DFT results

When vacancy-trapped iodine in aluminum (Fm-3m) (I coordination: 12 Al, incl. E_f(vacancy), I source: I2 gas) is calculated with r²SCAN (remark: not checked against measurements), the solution energy without ZPE correction is 3.28 eV and the ZPE-corrected solution energy is 3.29 eV.